DFT results

## calcium palladium boride (Ca<sub>2</sub>Pd<sub>6</sub>B) (space group Fm-3m), (110) facet
PBEsol results
workfunction: 3.97 eV

## tin antimonide (Sn<sub>5</sub>Sb<sub>6</sub>) (space group R-3m)
PBEsol results
volume per atom: 28.6 Å3/atom

## Rb<sub>31</sub>Ga(BF<sub>4</sub>)<sub>2</sub>Br<sub>24</sub>Cl<sub>6</sub> (space group Cmm2)
r2SCAN+rVV10 results
bulk modulus: 16 GPa

## barium iron rhodium arsenide (BaFeRh<sub>3</sub>As<sub>3</sub>) (space group Cmme)
r2SCAN results
largest atomic magnetic moment: 2.66 Bohr magnetons
magnetic polarization J: 0.00 T
absolute spin polarisation at the Fermi level: 0.00 %
min(E<sub>non</sub>-FM) − E<sub>FM</sub>: -64 meV per magnetic atom

## magnesium tantalum nitride (MgTaN<sub>2</sub>) (space group P6<sub>3</sub>/mmc)
r2SCAN results
net spin moment: 0.00 μ_B/atom

## Sc-Mg-Cu compound Sc<sub>5</sub>MgCu<sub>4</sub> (space group P4/m)
r2SCAN results
ΔH<sub>f</sub>: -0.21 eV atom⁻¹

## Pt-Sn compound Pt<sub>6</sub>Sn<sub>5</sub> (space group C2/c)
PBEsol results
net spin moment: 0.00 μ_B/atom

## argutite (GeO<sub>2</sub>)
r2SCAN0 results
ΔH<sub>f</sub>: -1.86 eV atom⁻¹
experiment: formation enthalpy = -580.2 kJ/mol, or -2.0045 eV/atom (crII, 298.15 K)

## hafnium vanadium oxide (HfVO<sub>3</sub>) (space group R-3), (10-14) facet
r2SCAN results
surface energy σ: 1.35 J/m^2

## sodium lithium titanium oxide (NaLi<sub>3</sub>TiO<sub>4</sub>) (space group I4<sub>1</sub>/a)
r2SCAN+rVV10 results
net spin moment: 0.00 μ_B/atom

## ordered BeTe<sub>0.5</sub>Se<sub>0.5</sub> (space group Pmc2<sub>1</sub>)
r2SCAN+rVV10 results
volume per atom: 19.7 Å3/atom

## Mg-Cu-Zn compound Mg<sub>2</sub>CuZn<sub>3</sub> (space group P6<sub>3</sub>/mmc), (10-10) facet
r2SCAN results
H adsorption energy (r2SCAN): -0.21 eV
CH<sub>3</sub> adsorption energy (r2SCAN): 0.77 eV
r2SCAN adsorption energy of H relative to that of CH<sub>3</sub>: -0.98 eV